## reaction CH₂FCH=CH₂(g) → CH₂FCCH₂(g) + H(g), parent molecule: 3-fluoropropene
r²SCAN-D4//ωB97X-D3(BJ) results
remark: not checked against measurements
bond dissociation energy at 0 K: 4.38 eV

## Al₃Nb (I4/mmm), silicon substituting for aluminum, the 2b Al site, D022 structure
LAK + defect scattering theory results
remark: not checked against measurements; only the initial slope, as a whole at.% may add far less; may not be converged with the cell's size
residual resistivity in the dilute limit (averaged over directions): 16.6 μΩ cm per at.%

## OH-terminated amorphous Al₂O₃ (7.2 OH nm⁻²), bis(tert-butylimido)bis(dimethylamido)molybdenum adsorbed on a full inhibitor layer of butylphosphonic acid (bound by BuPO3H2 + OH* → PC4H10O3* + H2O; 5.4 per nm²), 1.11 nm² cell
transition-state theory on HSE06-D3(BJ)//r²SCAN+rVV10 results
remark: not checked against measurements; crowded by its periodic images; one patch of a glass that a learned potential made; the reference layer relaxed to a lower form; the slab has a lower form; with estimated vibrations
log10 of the rate constant of molecular desorption in s⁻¹ (150 °C): 11.5

## Si₄₀O₇₀ model of amorphous SiOₓ with x = 1.75, reaction Si-O + H2O → Si-OH + H-O of one molecule with one Si-O bond, at one 1.62 Å bond picked as typical, with the attacked Si bonded to 4 O, and the leaving O to 2 Si at an angle of 127° to the bond, with the molecule beside it, before it reacts
r²SCAN+rVV10 results
remark: the glass is a bond-switching model
distance from the attacked Si to the leaving O: 1.62 Å
distance from the attacked Si to the molecule's O: 5.18 Å
distance from the molecule's O to the transferred H: 0.97 Å
distance from the leaving O to the transferred H: 3.59 Å

## Rh (Fm3̄m), self-supporting film (orientation (100), thickness 0.76 nm), 4 atomic layers
r2SCAN meta-GGA results
remark: magnetic here, unlike the bulk, perhaps spuriously; functionals differ widely on its moments
density of states at the Fermi level: 1.39 states/(eV atom)

## free-standing (001) slab of monoclinic (P21/c) Hf₀.₅Zr₀.₅O₂ with 4 cation layers, Hf and Zr in alternate planes, with 2 × (O replaced by 2 F) on each face per 27 Å² cell
r²SCAN+rVV10 results
remark: the same calculation in HSE06 missed its lab check; the k-mesh can miss a band edge
ionisation energy (from the bulk band edge, face with the higher vacuum level): 9.48 eV
ionisation energy (from the bulk band edge, face with the lower vacuum level): 9.43 eV

## dissociation of gaseous BeBr into Be and Br atoms
CCSD(T)//ωB97X-D3(BJ) results
remark: not checked against measurements
bond dissociation energy at 0 K: 3.06 eV

## S substituted for Ti at the (113) twin boundary in TiSi₂ (C54 structure), 1.4 solute atoms per nm², with a the shortest axis and c the longest
LAK + Landauer transport results
remark: the same calculation in r2SCAN missed its lab check on pure metals' clean boundaries; may not be converged
specific resistance added to the clean boundary's: 0.53 fΩ m²
specific resistance: 2.19 fΩ m²
mean electron reflection probability: 57.0 %
Landauer conductance per area: 0.2603 ×10¹⁵ S/m²